r2SCAN, static, by perturbation theory run on VMoO5(OH) (P1) finished: zero-frequency NLO coefficient d for co-polarized fields, maximized over direction = 74.43 pm/V, d_powder(ω = 0) = 35.68 pm/V
r2SCAN, static, by perturbation theory run on AgBi3O4Cl2 (Amm2) finished: zero-frequency NLO coefficient d for co-polarized fields, maximized over direction = 4.53 pm/V, d_powder(ω = 0) = 3.04 pm/V
the static χ⁽²⁾, static, by perturbation theory run on RbHTeO3 (#2) finished: zero-frequency NLO coefficient d for co-polarized fields, maximized over direction = 0.00 pm/V, d_powder(ω = 0) = 0.00 pm/V
r2SCAN, static, by perturbation theory run on Ta2H7SiAs3O18 (P1) finished: zero-frequency NLO coefficient d for co-polarized fields, maximized over direction = 3.04 pm/V, d_powder(ω = 0) = 2.16 pm/V